GGA-PBEsol predicts that Mn replacing Cd in cinnabar CdTe (P3$_1$21) (dopant: Mn, 16.7%) has a cell spin magnetic moment of 4.991 μ_B and a highest spin magnetic moment among all atomic sites of 4.235 μ_B. PBE0 gives a neutral Al vacancy (site 1 of 4) in GaAl4Sb5 (Cm) (30-atom cell) (remark: doubtful) a cell spin magnetic moment of 3 μ_B and a highest spin magnetic moment among all atomic sites of 0.228 μ_B.